| Compound | Space group | Case | Method | Remark | Shortest distance from Mg to its first shell of neighbours [Å] | Longest distance from Mg to its first shell of neighbours [Å] |
|---|---|---|---|---|---|---|
| MgZnO2 | C2 | - | PBEsol | - | 1.965 | 1.976 |
| MgMnOSe | Pm, monoclinic | - | PBE | - | 2.143 | 2.196 |
| clinoenstatite-type MgGeO$_3$ | - | - | PBE | - | 2.040 | 2.239 |
| Mg$_3$CdZn$_2$O$_6$ | Cm, monoclinic | - | PBEsol | - | 1.936 | 2.003 |
| MgZnW$_2$O$_8$ | P2, monoclinic | - | PBEsol | - | 2.064 | 2.139 |
| MgNiO2 | C2/m | - | PBE | doubtful | 2.086 | 2.134 |
| MgCdW$_2$O$_8$ | P2, monoclinic | ε_[001] = +3.6%, uniaxial | r2SCAN | doubtful | 2.127 | 2.178 |
| MgCdZnO$_3$ | Cm, monoclinic | - | r2SCAN | - | 1.942 | 2.020 |